With r²SCAN+rVV10, we obtain for the (105) facet of Ac2O2Se in I4/mmm a surface formation energy of 0.9 J m-2.

With r²SCAN, we obtain for the (100) facet of yttrium zirconium oxide Y2Zr2O7 in Cm a surface formation energy of 0.8 J m-2.

With r²SCAN, we obtain for the (210) facet of hafnium manganese cobalt silicide HfMn3Co8Si4 in Pm-3m a surface formation energy of 2.5 J m-2.

With r²SCAN+rVV10, we obtain for the (112) facet of Li3In3Sn5 intermetallic in P-42m a surface formation energy of 0.7 J m-2.

Calculations on the (001) facet of SrHI in P4/nmm with r²SCAN yield a surface formation energy of 0.0 J m-2.

With GGA-PBEsol, we obtain for the (10-10) surface of Zr3O in R-3m a surface formation energy of 1.7 J m-2.

Calculations on the (110) surface of RhIrAl2 in P4/mmm with r²SCAN yield a surface formation energy of 2.0 J m-2.

With r²SCAN, we obtain for the (102) facet of vanadium manganese boride VMn4B3 in I4/mcm a surface formation energy of 2.5 J m-2.

With r²SCAN, we obtain for the (021) surface of Lu2Ta3ReRu8OsSn5 in P1 a surface formation energy of 2.3 J m-2.

Calculations on the (10-11) surface of Cs3AgI2 in P-3m1 with r²SCAN yield a surface formation energy of 0.2 J m-2.

With r²SCAN+rVV10, we obtain for the (001) surface of SbBr in P21/m a surface formation energy of 0.1 J m-2.

With r²SCAN, we obtain for the (211) facet of Nb2Fe intermetallic in I4/mmm a surface formation energy of 2.7 J m-2.

With r²SCAN+rVV10, we obtain for the (102) facet of CuFe2GeC2O4F12 in P-1 a surface formation energy of 0.6 J m-2.

With r²SCAN, we obtain for the (20-1) facet of Nb8Mn12Be3Al intermetallic in P2/m a surface formation energy of 2.5 J m-2.

Calculations on the (210) facet of Hf2Ti3Co8In3 intermetallic in Pm-3m with r²SCAN yield a surface formation energy of 2.3 J m-2.

Calculations on the (103) facet of CuAlSi2N4 in I-4 with r²SCAN (remark: may be polar) yield a surface formation energy of 2.7 J m-2.